Computed values

InGaNAs (R3m), -3% biaxial strain in the (0001) plane by MACE-MPA-0 (machine-learned potential) -> minimum optical phonon frequency ω<sub>min</sub> at the Γ point (imaginary modes negative) 33.94 cm⁻¹
Hf2ZrLiN (P4/mmm) by GGA-PBEsol -> minimum optical phonon frequency ω<sub>min</sub> at the Γ point (imaginary modes negative) 113.4 cm⁻¹
Ti<sub>2</sub>MoCu (P4/mmm) by EAM (force field) (remark: doubtful: it relaxed to a cell whose proportions differ from the given one's by over 8%) -> minimum optical phonon frequency ω<sub>min</sub> at the Γ point (imaginary modes negative) 146.6 cm⁻¹
SrIrGe<sub>2</sub> (R-3m), (0001) biaxial strain, ε = +1.5% by HSE -> minimum optical phonon frequency ω<sub>min</sub> at the Γ point (imaginary modes negative) 19.77 cm⁻¹
FeSi2 (P4/mmm), -2.4% biaxial strain in the (001) plane by PET-OMat-S (machine-learned potential) -> minimum optical phonon frequency ω<sub>min</sub> at the Γ point (imaginary modes negative) 226.1 cm⁻¹
SrCdZn (P4/nmm) by GGA-PBEsol -> minimum optical phonon frequency ω<sub>min</sub> at the Γ point (imaginary modes negative) 71.40 cm⁻¹
Lu7InO12 (Pm) by r²SCAN -> minimum optical phonon frequency ω<sub>min</sub> at the Γ point (imaginary modes negative) -50.29 cm⁻¹, average high-frequency dielectric constant 4.614, orientationally averaged refractive index in the long-wavelength limit 2.148
SeS (P1), ε<sub>biax</sub> = +3% in the (010) plane, all other strains zero by rVV10 (remark: doubtful: it relaxed to a cell whose proportions differ from the given one's by over 8%) -> minimum optical phonon frequency ω<sub>min</sub> at the Γ point (imaginary modes negative) 65.11 cm⁻¹
Na4IrO4 (C2/m) by GGA-PBEsol -> minimum optical phonon frequency ω<sub>min</sub> at the Γ point (imaginary modes negative) 106.5 cm⁻¹
moissanite-6H (SiC) by GGA-PBEsol -> minimum optical phonon frequency ω<sub>min</sub> at the Γ point (imaginary modes negative) 139.4 cm⁻¹
Ni<sub>2</sub>CuAl<sub>3</sub> (P-3m1) by HSE12s -> minimum optical phonon frequency ω<sub>min</sub> at the Γ point (imaginary modes negative) 123.8 cm⁻¹
SrLaAg2Ga2 (P-3m1), -1.2% uniaxial strain along [11-20] by GGA-PBEsol (remark: doubtful: it relaxed to a cell whose proportions differ from the given one's by over 8%) -> minimum optical phonon frequency ω<sub>min</sub> at the Γ point (imaginary modes negative) 66.86 cm⁻¹
cubic KTaO<sub>3</sub>, initial space group P4mm by GGA-PBEsol -> minimum optical phonon frequency ω<sub>min</sub> at the Γ point (imaginary modes negative) 49.81 cm⁻¹
K<sub>4</sub>InI<sub>3</sub>Br<sub>2</sub> (C2/m) by r2SCAN+D4 -> minimum optical phonon frequency ω<sub>min</sub> at the Γ point (imaginary modes negative) 15.87 cm⁻¹, average high-frequency dielectric constant 3.235, orientationally averaged refractive index in the long-wavelength limit 1.798
Hf<sub>3</sub>Ag (P4/mmm) by HSE12s -> minimum optical phonon frequency ω<sub>min</sub> at the Γ point (imaginary modes negative) 85.67 cm⁻¹
Nb<sub>2</sub>CuC MAX phase by SevenNet-l3i5 (machine-learned potential) -> minimum optical phonon frequency ω<sub>min</sub> at the Γ point (imaginary modes negative) 67.01 cm⁻¹